Formula & Space group & Case & Functional & Result \\
\hline
ordered Li3As0.5Sb0.5 & P-6m2 & - & PET-OMAD-S (machine-learned potential) & minimum optical phonon frequency ω_min at the Γ point (imaginary modes negative) 64.39 cm⁻¹ \\
V2Ag & Fmmm & - & r²SCAN+SOC & minimum optical phonon frequency ω_min at the Γ point (imaginary modes negative) 58.29 cm⁻¹ \\
CdHgZn2Te4 & Cm & uniaxially strained by +2% along [100] & r²SCAN & minimum optical phonon frequency ω_min at the Γ point (imaginary modes negative) 25.36 cm⁻¹ \\
Al4SiC4 & P6_3mc & uniaxially strained by +2% along [1-100] & PET-OMat-S+D3(BJ) (machine-learned potential) & minimum optical phonon frequency ω_min at the Γ point (imaginary modes negative) 80.45 cm⁻¹ \\
HfTiMoCu & P4mm & - & GGA-PBEsol & minimum optical phonon frequency ω_min at the Γ point (imaginary modes negative) 108.3 cm⁻¹ \\
Sn6SiC & P3m1 & biaxially strained by -0.75% in the (0001) plane & GGA-PBEsol & minimum optical phonon frequency ω_min at the Γ point (imaginary modes negative) 21.54 cm⁻¹ \\
Ba2InBiO6 & Fm-3m & - & vdW-DF2 & minimum optical phonon frequency ω_min at the Γ point (imaginary modes negative) -137.3 cm⁻¹ \\
CdHg2Zn2S5 & Imm2 & - & PET-OMAD-S (machine-learned potential) & minimum optical phonon frequency ω_min at the Γ point (imaginary modes negative) 18.13 cm⁻¹; average κ_L at room temperature 1.628 W/m-K; directionally averaged lattice thermal conductivity at room temperature without isotope scattering 1.661 W/m-K \\
TaPd & P4/nmm & biaxially strained by +1.5% in the (001) plane & GGA-PBEsol & minimum optical phonon frequency ω_min at the Γ point (imaginary modes negative) 130.4 cm⁻¹ \\
SeO3 & P2_1/c & - & PET-OMat-S+D3(BJ) (machine-learned potential) & minimum optical phonon frequency ω_min at the Γ point (imaginary modes negative) 35.05 cm⁻¹ \\
Ac2O3 & P-3m1 & - & HSE & minimum optical phonon frequency ω_min at the Γ point (imaginary modes negative) 79.69 cm⁻¹ \\
TiMo2Si2C5 & P3m1 & - & MACE-MPA-0 (machine-learned potential) & minimum optical phonon frequency ω_min at the Γ point (imaginary modes negative) -77.82 cm⁻¹ \\
SrLuAuS3 & Cmcm & - & r²SCAN & minimum optical phonon frequency ω_min at the Γ point (imaginary modes negative) -33.26 cm⁻¹ \\
SrPt2SiAl & I-4m2 & - & MACE-MPA-0 (machine-learned potential) & minimum optical phonon frequency ω_min at the Γ point (imaginary modes negative) 85.81 cm⁻¹ \\
Cd2PtO4 & Pbam & - & HSE & minimum optical phonon frequency ω_min at the Γ point (imaginary modes negative) 73.03 cm⁻¹ \\
Na2TiO3 & C2/c & - & GGA-PBEsol & minimum optical phonon frequency ω_min at the Γ point (imaginary modes negative) 144.5 cm⁻¹; direction-averaged optical dielectric constant 3.255; mean long-wavelength refractive index 1.804 \\